diffusion of the B interstitial or interstitialcy along the Σ3 (112)[1-10] symmetric tilt grain boundary in diamond-cubic Si, charge +1
functional: DFT (PBEsol)
remark: not checked against measurements; no finite-size charge correction
migration barrier (along [1-10]): 1.64 eV
migration barrier (along [11-1]): 1.73 eV
migration barrier in the easiest direction minus the bulk's: 0.51 eV

HfC (space group Fm-3m, no. 225), Pt diffusion via vacancies, replacing hafnium, with a hafnium-site vacancy as its partner
functional: DFT (r2SCAN)
remark: not checked against measurements; an upper bound; activation energies built on it missed their lab check
migration barrier (in all three dimensions): 5.84 eV
top of the highest hop in which the guest moves (above the lowest guest-vacancy pair): 3.97 eV

diffusion of the pair of substitutional Mg and a vacancy on Si sites along the (112)[1-10] symmetric tilt grain boundary in C11b MoSi2
functional: RPBE
remark: not checked against measurements
migration barrier (along [1-10]): 2.06 eV
migration barrier (along [11-1]): 3.08 eV
migration barrier in the easiest direction minus the bulk's: 1.28 eV
migration barrier in the easiest direction minus the bulk's, plus the segregation energy: -0.89 eV

NiSi2 (space group Fm-3m, no. 225), Ir diffusion via vacancies, initial configuration Ir on Si site plus V(Si), ground-state pair has Ir shifted to the Ni site
functional: optB86b-vdW on r2SCAN geometries
remark: not checked against measurements; an upper bound; activation energies built on it missed their lab check
migration barrier (in all three dimensions): 1.33 eV
top of the highest hop in which the guest moves (above the lowest guest-vacancy pair): 0.63 eV

theta-Al2O3, Pt_i diffusion, path: the lowest for long-range travel along one line, charge +2
functional: hybrid DFT (HSE06)
remark: not checked against measurements
migration barrier: 1.12 eV

diffusion of the pair of substitutional Si and a vacancy on Cu sites along the Σ5 (310)[001] symmetric tilt grain boundary in θ-CuAl2
functional: DFT (r2SCAN)
remark: not checked against measurements; the defect's lowest form includes an antisite, and might come apart; a path might leave an antisite behind; a lower path may exist
migration barrier (along [001]): 1.33 eV
migration barrier (along [1-30]): 2.47 eV
migration barrier in the easiest direction minus the bulk's: 0.27 eV
migration barrier in the easiest direction minus the bulk's, plus the segregation energy: -0.22 eV

Ta4N5 (space group I4/m), Rh migration by the interstitial mechanism
functional: RPBE on r2SCAN geometries
remark: not checked against measurements
migration barrier (along [001]): 4.09 eV
upper bound on the migration barrier (in all three dimensions): 4.18 eV
solution energy at the highest saddle (against bulk Rh): 7.20 eV

C-type Sc2O3, Zn_i diffusion, path: the lowest for long-range travel, charge +2
functional: DFT (r2SCAN)
remark: not checked against measurements
migration barrier: 0.76 eV
migration volume (positive if pressure raises the barrier): 5.3 Å³
slope of the migration barrier with tensile biaxial strain in the (001) plane (minimum over orientations): -98 meV/%
slope of the migration barrier with tensile biaxial strain in the (001) plane (maximum over orientations): -38 meV/%
slope of the migration barrier with tensile strain under uniaxial stress along [110] (minimum over orientations): -82 meV/%
slope of the migration barrier with tensile strain under uniaxial stress along [110] (maximum over orientations): 39 meV/%

ZrSi2 (space group Cmcm, no. 63), Cu_i diffusion, unit cell chosen so that c < a < b
functional: optB86b-vdW on r2SCAN geometries
remark: not checked against measurements
migration barrier (within the (010) plane): 2.23 eV
upper bound on the migration barrier (in all three dimensions): 3.95 eV
solution energy at the highest saddle (against bulk Cu): 2.97 eV

diffusion of the interstitial B along the Σ5 (310)[001] symmetric tilt grain boundary in L12 Al3Sc
functional: DFT (PBEsol)
remark: not checked against measurements
migration barrier (along [001]): 0.82 eV
migration barrier (along [1-30]): 1.60 eV
migration barrier in the easiest direction minus the bulk's: -0.82 eV
migration barrier in the easiest direction minus the bulk's, plus the segregation energy: -1.83 eV

AlRu (space group Pm-3m, no. 221), Sb diffusion via vacancies, initial configuration Sb on Ru site plus V(Ru), ground-state pair has Sb shifted to the Al site
functional: RPBE on r2SCAN geometries
remark: not checked against measurements; an upper bound; activation energies built on it missed their lab check
migration barrier (in all three dimensions): 2.63 eV
top of the highest hop in which the guest moves (above the lowest guest-vacancy pair): 1.74 eV

cubic BN, Sb_i diffusion, path: the lowest for long-range travel, charge -1
functional: hybrid DFT (HSE06)
remark: not checked against measurements
migration barrier: 5.70 eV

Ni3Si (space group Pm-3m, no. 221), W_i diffusion
functional: PBEsol on r2SCAN geometries
remark: not checked against measurements
migration barrier (in all three dimensions): 1.77 eV
solution energy at the highest saddle (against bulk W): 6.79 eV

diffusion of the interstitial H along the coincidence interface of NiAl(110) with Ta-terminated WC-type TaN(0001), coincidence-site match of 13:20 surface cells, θ = 16.1°, TaN strain 1.5%, -0.6%
functional: DFT (PBEsol)
remark: the same calculation in r2SCAN missed its lab check; an idealized interface
migration barrier (along [001]): 0.61 eV
migration barrier (along [1-10]): 0.61 eV
migration barrier in the easiest direction minus the bulk's: 0.05 eV
migration barrier in the easiest direction minus the bulk's, plus the segregation energy: -0.77 eV

diffusion of the interstitial B along the Σ3 (111)[1-10] symmetric tilt grain boundary in CsCl-type RhAl
functional: RPBE
remark: not checked against measurements
migration barrier (along [1-10]): 1.40 eV
migration barrier (along [11-2]): 1.40 eV
migration barrier in the easiest direction minus the bulk's: 0.81 eV
migration barrier in the easiest direction minus the bulk's, plus the segregation energy: -2.08 eV

Si adatom on Ni/Si-terminated δ-Ni2Si(101), bulk-terminated, minimum-surface-energy termination
functional: DFT (r2SCAN)
remark: this method missed its lab check on pure metals' adatoms
migration barrier (along [010]): 0.78 eV
activation energy of diffusion, formation plus migration (along [010], stoichiometric crystal at 300 °C): 1.04 eV

Ta2N (space group P-31m, no. 162), Sc diffusion via vacancies, replacing tantalum, with a tantalum-site vacancy as its partner
functional: DFT (r2SCAN)
remark: not checked against measurements; activation energies built on it missed their lab check
migration barrier (within the (001) plane): 3.75 eV
upper bound on the migration barrier (in all three dimensions): 4.44 eV
top of the highest hop in which the guest moves (above the lowest guest-vacancy pair): 2.83 eV

diffusion of the interstitial F along the Σ9 (221)[1-10] symmetric tilt grain boundary in CsCl-type NiAl
functional: DFT (PBEsol)
remark: not checked against measurements
migration barrier (along [1-10]): 0.64 eV
migration barrier (along [11-4]): 2.33 eV
migration barrier in the easiest direction minus the bulk's: 0.41 eV
migration barrier in the easiest direction minus the bulk's, plus the segregation energy: -1.85 eV

Ni2Al3 (space group P-3m1), Pt migration by the vacancy mechanism, on Ni's site, paired with a vacancy of Ni
functional: optB86b-vdW on r2SCAN geometries
remark: not checked against measurements; activation energies built on it missed their lab check
migration barrier (within the (001) plane): 2.56 eV
upper bound on the migration barrier (in all three dimensions): 2.82 eV
top of the highest hop in which the guest moves (above the lowest guest-vacancy pair): 2.56 eV

Al3Ru2 (space group I4/mmm, no. 139), Li diffusion via vacancies, replacing ruthenium, with a ruthenium-site vacancy as its partner
functional: RPBE on r2SCAN geometries
remark: not checked against measurements; an upper bound; activation energies built on it missed their lab check
migration barrier (within the (001) plane): 3.04 eV
upper bound on the migration barrier (in all three dimensions): 5.58 eV
top of the highest hop in which the guest moves (above the lowest guest-vacancy pair): 1.62 eV

single Ti adatom on the Si-terminated (021) surface of C49-TiSi2, topmost atoms moved to the most favorable positions found, as-cut periodicity retained
functional: RPBE
remark: the same calculation in r2SCAN missed its lab check on pure metals' adatoms; a lower path may exist; may not be converged with the cell's size; uses lower magnetic states in which it wasn't relaxed
migration barrier (along [100]): 1.07 eV
activation energy of diffusion, formation plus migration (along [100], stoichiometric crystal at 300 °C): 2.57 eV
migration barrier counted from the lowest metastable state on its path (along [100]): 0.75 eV

Nb (space group Im-3m, no. 229), La diffusion via vacancies, replacing niobium, with a niobium-site vacancy as its partner
functional: optB86b-vdW on r2SCAN geometries
remark: not checked against measurements
migration barrier (in all three dimensions): 1.43 eV
top of the highest hop in which the guest moves (above the lowest guest-vacancy pair): 1.43 eV
solute-vacancy binding energy (positive if they attract): 1.28 eV

Ti2AlC (space group P63/mmc), Sc migration by the vacancy mechanism, on Al's site, paired with a vacancy of Al
functional: RPBE on r2SCAN geometries
remark: not checked against measurements; a structure wasn't relaxed in its final electronic state; activation energies built on it missed their lab check
migration barrier (within the (001) plane): 0.96 eV
top of the highest hop in which the guest moves (above the lowest guest-vacancy pair): 0.74 eV

TaC (space group Fm-3m, no. 225), Ga diffusion via vacancies, replacing carbon, with a carbon-site vacancy as its partner
functional: optB86b-vdW on r2SCAN geometries
remark: not checked against measurements; activation energies built on it missed their lab check
migration barrier (in all three dimensions): 3.42 eV
top of the highest hop in which the guest moves (above the lowest guest-vacancy pair): 3.42 eV

diffusion of the pair of substitutional O and a vacancy on N sites along the (0001) twin boundary in WC-type TaN
functional: DFT (PBEsol)
remark: not checked against measurements
migration barrier (along [11-20]): 3.74 eV
migration barrier (along [-1100]): 3.74 eV
migration barrier in the easiest direction minus the bulk's: 0.08 eV
migration barrier in the easiest direction minus the bulk's, plus the segregation energy: -1.81 eV

AlOs (space group Pm-3m, no. 221), Co diffusion via vacancies, replacing aluminum, with an aluminum-site vacancy as its partner
functional: PBEsol on r2SCAN geometries
remark: not checked against measurements; an upper bound; activation energies built on it missed their lab check
migration barrier (in all three dimensions): 4.07 eV
top of the highest hop in which the guest moves (above the lowest guest-vacancy pair): 1.99 eV

rhombohedral LaAlO3 (space group R-3c), K migration by the interstitial mechanism, path: the lowest for long-range travel, charge +1
functional: DFT (PBEsol)
remark: not checked against measurements
migration barrier: 1.43 eV

Al2Au (space group Fm-3m, no. 225), Y diffusion via vacancies, replacing aluminum, with an aluminum-site vacancy as its partner
functional: PBEsol on r2SCAN geometries
remark: not checked against measurements; activation energies built on it missed their lab check
migration barrier (in all three dimensions): 1.08 eV
top of the highest hop in which the guest moves (above the lowest guest-vacancy pair): 0.04 eV

diffusion of the interstitial N in bulk MnP-type NiSi
functional: DFT (r2SCAN)
remark: not checked against measurements
migration barrier: 0.89 eV

Si2N2O (space group Cmc21), S migration by the interstitial mechanism, path: the lowest for long-range travel along one line, charge -2
functional: DFT (PBEsol)
remark: not checked against measurements
migration barrier: 0.85 eV
migration volume (positive if pressure raises the barrier): 0.0 Å³
slope of the migration barrier with tensile biaxial strain in the (001) plane: -26 meV/%
slope of the migration barrier with tensile strain under uniaxial stress along [100]: -6 meV/%

V2N (space group P-31m, no. 162), Sn_i diffusion
functional: DFT (r2SCAN)
remark: not checked against measurements
migration barrier (within the (001) plane): 2.43 eV
upper bound on the migration barrier (in all three dimensions): 3.38 eV
solution energy at the highest saddle (against bulk Sn): 9.74 eV

RuSi (space group Pm-3m, no. 221), Ir_i diffusion
functional: PBEsol on r2SCAN geometries
remark: not checked against measurements
migration barrier (in all three dimensions): 0.63 eV
solution energy at the highest saddle (against bulk Ir): 8.22 eV
energy of the true interstitial above the lowest form, where it takes a host atom's site: 0.00 eV
migration barrier as a true interstitial, never resting on a host atom's site: 0.67 eV